Calculations on the reaction Al(N(CH3)2)2(CH3)* → Al(N(CH3)2)(CH3)* + N(CH3)2* on Al-terminated γ-TiAl(110) with rev-vdW-DF2 yield a length of the breaking Al-N bond in the transition state of 2.98 Å, an abs(ν_imag) at the TS, rigid slab of 114 cm^-1, a q_Bader(ads) at the TS of -1.26 e and a zero-point energy correction to the forward activation energy of -0.05 eV. With rev-vdW-DF2, we obtain for the reaction Al(N(CH3)2)(EtCp)* → Al(EtCp)* + N(CH3)2* on Al/Ni-terminated NiAl(110) a length of the breaking Al-N bond in the transition state of 2.91 Å, an abs(ν_imag) at the TS, rigid slab of 113 cm^-1, a q_Bader(ads) at the TS of 0.05 e and a zero-point energy correction to the forward activation energy of -0.01 eV. With rev-vdW-DF2, we obtain for Al(Me-amd)(C2H5)* → Al(C2H5)* + Me-amd* on Al/Co-terminated CoAl(110) (Me-amd: N,N'-dimethylacetamidinate) a length of the breaking Al-N bond in the transition state of 2.65 Å, an abs(ν_imag) at the TS, rigid slab of 35 cm^-1, a q_Bader(ads) at the TS of 0.17 e and a zero-point energy correction to the forward activation energy of 0.00 eV. With rev-vdW-DF2, we obtain for the decomposition of adsorbed Al(N(CH3)2)(C2H5)2 to adsorbed Al(C2H5)2 and N(CH3)2 on aluminum-terminated Al3Ta(110) a length of the breaking Al-N bond in the transition state of 2.96 Å, an abs(ν_imag) at the TS, rigid slab of 176 cm^-1, a q_Bader(ads) at the TS of -1.14 e and a zero-point energy correction to the forward activation energy of -0.05 eV. With rev-vdW-DF2, we obtain for the elementary step *AlH3(N(CH3)3) → *AlH3 + *N(CH3)3 on the (111) surface of rhodium (remark: it probably has a faster way to split) a length of the breaking Al-N bond in the transition state of 3.30 Å, an abs(ν_imag) at the TS, rigid slab of 60 cm^-1, a q_Bader(ads) at the TS of 0.81 e and a zero-point energy correction to the forward activation energy of -0.11 eV. With rev-vdW-DF2, we obtain for the reaction Al(N(CH3)2)2(iPr-amd)* → Al(N(CH3)2)(iPr-amd)* + N(CH3)2* on Al-terminated θ-CuAl2(001) (iPr-amd: N,N'-diisopropylacetamidinate) a length of the breaking Al-N bond in the transition state of 2.69 Å, an abs(ν_imag) at the TS, rigid slab of 71 cm^-1 and a zero-point energy correction to the forward activation energy of -0.05 eV. Calculations on the decomposition of adsorbed Al(N(CH3)2)(C2H5) to adsorbed Al(C2H5) and N(CH3)2 on aluminum-terminated Al3Ti(110) with rev-vdW-DF2 yield a length of the breaking Al-N bond in the transition state of 3.07 Å, an abs(ν_imag) at the TS, rigid slab of 117 cm^-1, a q_Bader(ads) at the TS of -0.81 e and a zero-point energy correction to the forward activation energy of -0.04 eV. Calculations on surface dissociation AlH(N(CH3)2)* → AlH* + N(CH3)2* on Al3Sc(111) with Al/Sc termination with rev-vdW-DF2 yield a length of the breaking Al-N bond in the transition state of 2.87 Å, an abs(ν_imag) at the TS, rigid slab of 102 cm^-1, a q_Bader(ads) at the TS of -1.21 e and a zero-point energy correction to the forward activation energy of -0.07 eV. With rev-vdW-DF2, we obtain for the reaction Al(iPr-amd)(CH3)2* → Al(CH3)2* + iPr-amd* on Cu(111) (iPr-amd: N,N'-diisopropylacetamidinate) a length of the breaking Al-N bond in the transition state of 3.08 Å, an abs(ν_imag) at the TS, rigid slab of 72 cm^-1, a q_Bader(ads) at the TS of 0.02 e and a zero-point energy correction to the forward activation energy of 0.00 eV. With rev-vdW-DF2, we obtain for the reaction Al(N(CH3)2)2Cl* → Al(N(CH3)2)Cl* + N(CH3)2* on Al/Rh-terminated RhAl(110) a length of the breaking Al-N bond in the transition state of 2.95 Å, an abs(ν_imag) at the TS, rigid slab of 143 cm^-1, a q_Bader(ads) at the TS of -0.31 e and a zero-point energy correction to the forward activation energy of -0.06 eV. With rev-vdW-DF2, we obtain for the reaction AlH2(N(CH3)2)* → AlH2* + N(CH3)2* on Al-terminated RuAl(100) a length of the breaking Al-N bond in the transition state of 3.11 Å, an abs(ν_imag) at the TS, rigid slab of 99 cm^-1, a q_Bader(ads) at the TS of -1.71 e and a zero-point energy correction to the forward activation energy of -0.06 eV.